Simulation summary

compound	case	method	remark	result
bare (100) surface of MgO	etch step *OH + *OH → *O + H2O(g) (H2O forming from OH and a neighbouring OH; once the site has reacted with 2 HF), 1.41 nm² slab model	r2SCAN+rVV10	the initial surface may have a lower form	zero-point correction to the reaction energy (to the separated products) -0.07 eV
otherwise clean Si (001)-2×1 surface with +1.5% in-plane lattice strain	reaction SiH2* → SiH* + H* (decomposition of an adsorbed fragment; the group's H moves to a surface Si atom that is bonded to its site) bridging neighbouring atoms of two dimers in one row (Si and Si), lateral cell area of 2.44 nm²	r2SCAN+rVV10	a bare dimer is flat rather than buckled in some state; a state with two lone dangling bonds may have a lower, spin-polarized form; on this stretched face a flat dimer may be lower	ZPE(final state) − ZPE(initial state) -0.02 eV
clean amorphous HfO2 surface	etch step *HfBr3 + HBr(g) → *HfBr3-Br + H (on 1 O) (HBr splitting its H-Br bond; once the site has reacted with 3 HBr), A = 1.19 nm² per surface cell	r2SCAN+rVV10	a surface atom is also pulled from its site; one patch of a glass that a learned potential made; other bonds change too; the product isn't quite the equation's	zero-point energy correction to the reaction energy, from separated reactants to product 0.13 eV
Mo(110) with 0.9 Cl per nm² on its terrace	etch step *MoCl3 + *Cl → MoCl4(g) (the Mo is an adatom, and takes Cl from the terrace), 1.12 nm² cell	r2SCAN+rVV10	the initial surface has a lower form; the open-shell product is less sure	ZPE correction to the reaction energy with products fully separated -0.02 eV
H-covered GaN(0001) surface	reaction In(CH3)3(g) + H* → In(CH3)2* + CH4(g) (exchange with a surface group; the molecule's C atom bonds to the surface group's H atom, and the rest of the molecule stays on the surface) at a surface Ga atom, 75% H coverage of the top-layer atoms, lateral cell area 1.05 nm²	r2SCAN+rVV10	other bonds change too; the product isn't quite the equation's	ZPE correction to the reaction energy, separated reactants → separated products 0.09 eV
SiBCN (amorphous, 8 at% H, model formula Si28B24N54C8H10)	reaction Si-C + HF → Si-F + H-C of one molecule with one Si-C bond, at a typical Si–C linkage of 1.96 Å, target Si bonded to 3 N and 1 C, leaving C to 1 B and 3 Si, with Si–C–X angles of 80°, 108° and 134°	r2SCAN+rVV10	the glass is a bond-switching model; other bonds change too; this glass's gap and easiest reactions may be those of defects; the molecule splits at another bond first	ZPE correction to the reaction energy (from the gas-phase molecule and pristine glass) 0.16 eV
hydroxylated (101) surface of α-cristobalite SiO2, 4.9 OH nm⁻², all single silanols	reaction O-AlMe(OiPr)* + O → O-AlMe(OCMe2)* + OH (hydrogen abstraction by a radical; following O-H* + AlMe2(OiPr) → O-AlMe(OiPr)* + CH4; the grafted Al is bonded to one O and one OH of the surface), lateral cell area of 1.63 nm²	r2SCAN+rVV10	-	ZPE correction to the reaction energy, separated reactants → separated products -0.15 eV
(0001) surface of fluorinated α-Al2O3, 15.3 F atoms/nm²	ligand transfer F* + AlCl3 → Cl* + AlFCl2, which hands Cl to a top Al atom (originally bonded to 3 O and 3 F), A = 1.37 nm² per surface cell	r2SCAN+rVV10	a surface atom is also pulled from its site; the product has a lower form	ZPE correction to the reaction energy (separated reactants → separated products) -0.02 eV
Ru(0001) clean surface	reaction SiH3* → SiH2* + H* (further dissociation; following SiH4 → SiH3* + H*; the grafted Si is bonded to three Ru of the surface), lateral cell area of 1.01 nm²	r2SCAN+rVV10	other bonds change too; the initial surface has a lower form	ZPE(final state) − ZPE(initial state) -0.02 eV
amorphous InGaZnO4	reaction In-O + H2O → In-OH + H-O of one molecule with one In-O bond, at one 2.09 Å bond picked as typical, with the attacked In bonded to 5 O, and the leaving O to 1 Ga, 1 Zn and 1 In at angles of 102° and 137° to the bond	r2SCAN+rVV10	a learned potential made the glass; other bonds change too; the attacked bond doesn't fully break; the search may have missed a lower form	ZPE correction to the reaction energy (from the gas-phase molecule and pristine glass) 0.13 eV
Si0.5Ge0.5(100)-(2×1) with one H per dimer atom	etch step (*Si)2(*SiH)GeH + F2(g) → (*Si)(*SiH)GeHF + *SiF (F2 breaking the Ge-Si back bond), one Ge at the site coordinated before the step to H at 1.54 Å and Si at 2.40, 2.41 and 2.44 Å, 1.22 nm² simulation cell	r2SCAN+rVV10	one random arrangement of the alloy	zero-point energy correction to the reaction energy, from separated reactants to product 0.06 eV
β-phase Si3N4 (0001) surface functionalized with NH2 at 6.0 groups/nm² and NH at 6.0 groups/nm²	etch step (*N)2(*NH)Zr(NH2) + HF(g) → (*N)2(*NH)ZrF + NH3(g) (HF replacing NH2; Zr in place of the reacting Si atom; the site also has a dative bond to *NH), 1.50 nm² slab model	r2SCAN+rVV10	-	ZPE correction to the reaction energy (separated reactants → separated products) 0.07 eV